DFT results

Calculations on trigonal As2 Au2 Ba1 Sr1 (space group P-3m1, trigonal) (1/1 superlattice) with optPBE-vdW yield a ΔE_f of -1.0 eV atom⁻¹.

Calculations on cubic La2 Mg1 Pb1 (space group Fm-3m, cubic) with GGA-PBEsol yield a ΔE_f of -0.4 eV atom⁻¹.

Calculations on orthorhombic Ir2 Sb2 Ta1 Y1 (space group Pmn21, orthorhombic) with r²SCAN+rVV10 (remark: doubtful: it includes the strain energy of another functional's geometry) yield a ΔE_f of -0.9 eV atom⁻¹.

With HSE, we obtain for tetragonal Au1 Hf1 Sc2 (space group P4/mmm, tetragonal) (remark: doubtful: it includes the strain energy of another functional's geometry) a ΔE_f of -0.4 eV atom⁻¹.

With GGA-PBEsol, we obtain for TaRh (space group P4/mmm) a ΔE_f of -0.5 eV atom⁻¹.

Calculations on tetragonal Ag3 In1 (space group I4/mmm, tetragonal) with mBEEF (remark: doubtful: it includes the strain energy of another functional's geometry) yield a ΔE_f of -0.1 eV atom⁻¹.

With HSE, we obtain for trigonal Cu2 Mg1 Pd3 (space group P-3m1, trigonal) (remark: doubtful: it includes the strain energy of another functional's geometry) a ΔE_f of -0.5 eV atom⁻¹.

Calculations on orthorhombic Ag1 Al4 Co1 Ni1 Pt1 (space group Pmm2, orthorhombic) (2/2 superlattice) with MACE-MPA-0 (machine-learned potential) yield a ΔE_f of -0.6 eV atom⁻¹.

Calculations on triclinic Ge1 P2 Sb2 Si1 Zn2 (space group P1, triclinic) (3/3 superlattice) with MACE-MPA-0 (machine-learned potential) yield a ΔE_f of -0.1 eV atom⁻¹.

Calculations on laitakarite (Bi4Se2S) with r²SCAN+D3(BJ) yield a ΔE_f of -0.3 eV atom⁻¹.

With HSE06+D3(BJ), we obtain for trigonal Nb1 S4 Ta1 (space group P-3m1, trigonal) (1/1 superlattice) a ΔE_f of -1.2 eV atom⁻¹.

Calculations on tetragonal S4 Sn1 Ti1 (space group P-4m2, tetragonal) (2/2 superlattice) with PET-OMat-S (machine-learned potential) yield a ΔE_f of -0.8 eV atom⁻¹.

Calculations on hexagonal Hf1 In1 Ti3 Zr3 (space group P-6m2, hexagonal) (1/1 superlattice) with mBEEF (remark: doubtful: it includes the strain energy of another functional's geometry) yield a ΔE_f of 0.0 eV atom⁻¹.

With rSCAN, we obtain for RhBiS (space group P213) (remark: doubtful: it includes the strain energy of another functional's geometry) a ΔE_f of -0.5 eV atom⁻¹.

Calculations on cubic Ga1 Rh1 V6 (space group Pm-3, cubic) with r²SCAN+rVV10 (remark: doubtful: it includes the strain energy of another functional's geometry) yield a ΔE_f of -0.3 eV atom⁻¹.

With SCAN+rVV10, we obtain for monoclinic Br2 I1 La1 (space group P21/m, monoclinic) (remark: doubtful: it includes the strain energy of another functional's geometry) a ΔE_f of -2.3 eV atom⁻¹.

Calculations on tetragonal Cs1 Ga2 K1 Pb2 (space group P4mm, tetragonal) with r²SCAN yield a ΔE_f of -0.2 eV atom⁻¹.

Calculations on hexagonal CrP (chromium phosphide) (space group P63/mmc, hexagonal) with vdW-DF2 (remark: doubtful: it includes the strain energy of another functional's geometry) yield a ΔE_f of -0.2 eV atom⁻¹. In experiments on CrP (Pnma), the formation enthalpy is -106.7 kJ/mol, or -0.5529 eV/atom (298 K, relative to red phosphorus).

Calculations on orthorhombic Fe1 Mn1 Zn2 Zr4 (space group Pmma, orthorhombic) (2/2 superlattice) with GGA-PBEsol yield a ΔE_f of -0.2 eV atom⁻¹.

Calculations on cubic C1 Hf2 (space group Fd-3m, cubic) with GGA-PBEsol yield a ΔE_f of -0.8 eV atom⁻¹.

With DFT-LDA, we obtain for orthorhombic Al4 Os1 Ru1 (space group Pmc21, orthorhombic) (1/1 superlattice) (remark: doubtful: it includes the strain energy of another functional's geometry) a ΔE_f of -0.5 eV atom⁻¹.

With r²SCAN, we obtain for trigonal Au2 Bi1 In2 (space group P3m1, trigonal) a ΔE_f of 0.0 eV atom⁻¹.

With GGA-PBEsol, we obtain for orthorhombic Al4 B1 In1 P2 Sb4 (space group Pmm2, orthorhombic) (2/2 superlattice) a ΔE_f of 0.0 eV atom⁻¹.

Calculations on Ta4W2TiAl (space group P4/mmm) (1 + 1 superlattice) with GGA-PBEsol yield a ΔE_f of -0.1 eV atom⁻¹.

Calculations on Cs5KSb2 (space group P-6m2) with r²SCAN yield a ΔE_f of -0.5 eV atom⁻¹.

With r²SCAN, we obtain for rhombohedral As2 Fe3 Hf2 (space group R3m, rhombohedral) a ΔE_f of -0.3 eV atom⁻¹.

With GGA-PBEsol, we obtain for SrYO2Br (space group I4mm) a ΔE_f of -3.0 eV atom⁻¹.

Calculations on tetragonal Rh1 Sb1 Ta6 (space group P-4m2, tetragonal) (2/2 superlattice) with MS-B86bl (remark: doubtful: it includes the strain energy of another functional's geometry) yield a ΔE_f of -0.2 eV atom⁻¹.

Calculations on hexagonal Cu2 Ga3 Sc1 (space group P6/mmm, hexagonal) with r²SCAN yield a ΔE_f of -0.3 eV atom⁻¹.

With r²SCAN, we obtain for rhombohedral As1 Cs2 Cu3 K1 P1 (space group R3m, rhombohedral) a ΔE_f of -0.3 eV atom⁻¹.

With GGA-PBEsol, we obtain for tetragonal LaSCl (lanthanum sulfide chloride) (space group P4/nmm, tetragonal) a ΔE_f of -2.3 eV atom⁻¹.

Calculations on rhombohedral Cd1 Hg1 Pb2 S3 Se1 (space group R3m, rhombohedral) (2/2 superlattice) with r²SCAN yield a ΔE_f of -0.5 eV atom⁻¹.